Simulation summary

DFT (PBEsol) predicts that a neutral S vacancy in zinc-blende ZnS (F-43m) (32-atom cell) has an average outward relaxation of the first-neighbor shell around the defect of -0.333 Å and a greatest distance moved by any host atom of 0.333 Å.
MACE-MPA-0+D3(BJ) (machine-learned potential) gives a neutral interstitial Cu atom (Cu_i) in GaInO3 (R-3) (40 atoms per supercell, pure elements as reference) a ΔE_f of 3.03 eV.